With PBEsol, we obtain for MnFeCoNi9 (space group No. 99) a total magnetic moment per atom of 1.10 Bohr magnetons per atom.
With PBEsol, we obtain for HfWTi2O8 (space group No. 47) a total magnetic moment per atom of 0.08 Bohr magnetons per atom.
Calculations on Zr6Co6Ni17 (space group No. 225) with PBE yield a total magnetic moment per atom of 0.31 Bohr magnetons per atom.
With PBE, we obtain for WVO4 (space group No. 119) a total magnetic moment per atom of 0.42 Bohr magnetons per atom.
With r2SCAN, we obtain for a 2D form of TiF3 (+1% equibiaxial in-plane strain) a total magnetic moment per atom of 0.25 Bohr magnetons per atom.
Calculations on Mn2Co2Ta2O9 (space group P-3c1) with PBE+U yield a total magnetic moment per atom of 1.07 Bohr magnetons per atom.
Calculations on Fe2Co4InAl (space group R-3m) with LDA yield a total magnetic moment per atom of 1.24 Bohr magnetons per atom.
With PBE, we obtain for PtFeCo3Ni3 (space group No. 99) (biaxial ε_∥ = -0.5%, (001) plane) a total magnetic moment per atom of 1.25 Bohr magnetons per atom.
With LDA, we obtain for NbMo2ReS8 (space group No. 156) (biaxial ε_∥ = -3%, (0001) plane) a total magnetic moment per atom of 0.00 Bohr magnetons per atom.
With PBEsol, we obtain for YVO3 (space group No. 74) a total magnetic moment per atom of 0.40 Bohr magnetons per atom.
With PBE+U, we obtain for Ba2SrCr2O6 (space group I4/mmm) a total magnetic moment per atom of 0.55 Bohr magnetons per atom.
With r2SCAN, we obtain for grattarolaite (Fe3PO7) (space group R3m) (remark: not the ground state) a total magnetic moment per atom of 1.36 Bohr magnetons per atom.
Calculations on PbRuO2S (space group No. 123) with WC (remark: doubtful) yield a total magnetic moment per atom of 0.07 Bohr magnetons per atom.
With AM05, we obtain for RuCoCuAl3 (space group No. 38) (ε_[100] = +2.4%, uniaxial) a total magnetic moment per atom of 0.07 Bohr magnetons per atom.
With PBE, we obtain for PdRuSi (space group No. 189) (biaxial ε_∥ = +2%, (0001) plane) a total magnetic moment per atom of 0.06 Bohr magnetons per atom.
Calculations on BaMnSb2 (space group I4/mmm) (at 4 GPa) with HSE06 yield a total magnetic moment per atom of 0.00 Bohr magnetons per atom.